First-principles data

Crystal; Symmetry; System; Theory; Remark; Result
Al2O3/As-terminated In0.5Ga0.5As(001); -; "As atom (bonded to 1 H at 1.52 Å, 1 Ga at 2.50 Å and 1 In at 2.65 Å; bonded to the added H; 0.8 Å into the In0.5Ga0.5As from the interface) at a regular As-As bond with added 2 H (charge 0; 1.2 Å into the In0.5Ga0.5As from the interface) in a stack"; PBEsol ΔSCF on HSE06 geometries; "atoms' shifts narrowly missed their lab check; one small model of the interface; the alloy is an ordered stand-in; atoms move off their sites"; "As 3d core-level shift relative to the same atom in the defect-free structure 0.04 eV; As 3d core-level shift in the initial-state approximation, with respect to the same atom in the absence of the defect -0.21 eV; final-state (screening) contribution to the As 3d binding energy shift relative to the same atom in the defect-free structure 0.25 eV"
Al2O3/As-terminated GaAs(001); -; "As atom (bonded to 1 Al at 2.38 Å, 1 As at 2.48 Å and 2 Ga at 2.48 to 2.53 Å; 2.5 Å from the defect's centre; 1.4 Å into the GaAs from the interface) at an As dangling bond (backed by two Ga and one As) (charge -1; 1.2 Å into the GaAs from the interface) in a stack"; r²SCAN ΔSCF on HSE06 geometries; "atoms' shifts narrowly missed their lab check; one small model of the interface"; ΔBE(As 3d) vs. the interior average of defect-free GaAs -0.05 eV
cubic CdTe; -; defect pair of an arsenic atom occupying a tellurium lattice site and an arsenic atom occupying a tellurium lattice site, charge +2, atom: As with 1 As at 2.45 Å, 2 Cd at 2.63 to 2.86 Å and 1 Te at 2.71 Å, part of the defect; HSE06 ΔSCF on r²SCAN geometries; such values missed their lab check; ΔEB(As 3d) relative to As_Te (q = -1) 2.28 eV
CuAu-type In0.5Ga0.5As; -; cadmium atom occupying a gallium lattice site, In and Ga in alternate (001) planes (the real alloy is mostly random), charge -1, atom: As with 1 Ga at 2.42 Å, 2 In at 2.59 Å and 1 Cd at 2.62 Å, 2.6 Å from the defect; r²SCAN ΔSCF; "such values missed their lab check; one k-point can split like atoms by about 0.3 eV"; "EB(As 3d) − EB(As 3d, perfect crystal) -0.54 eV; As 3d initial-state CLS vs. defect-free bulk -0.56 eV; core-hole screening component of the arsenic 3d XPS chemical shift vs. the defect-free crystal 0.02 eV"
zinc-blende GaAs; F-43m; defect pair of a tin atom occupying a gallium lattice site and a selenium atom occupying an arsenic lattice site, charge 0, atom: As with 3 Ga at 2.42 to 2.44 Å and 1 Sn at 2.68 Å, 2.7 Å from the defect; PBEsol ΔSCF on r²SCAN geometries; "such values missed their lab check; one k-point can split like atoms by about 0.3 eV"; EB(As 3d) − EB(As 3d, perfect crystal) -0.20 eV